Y6RuGa2 in P-62m by DFT-PBEsol => calculated band gap 0.00 eV
Y3AsS2 in P-3m1, (10-10)-oriented surface, 3.4 Å film by vdW-DF2 (remark: doubtful) => density of states within about 0.2 eV of the Fermi level 0.136 states/eV per atom
Ca4Au5In in P4/mmm by vdW-DF => density of states within about 0.4 eV of the Fermi level 0.544 states/eV per atom
Ru2IrNiAl4 in Pmm2 by mBEEF => density of states within about 0.4 eV of the Fermi level 0.236 states/eV per atom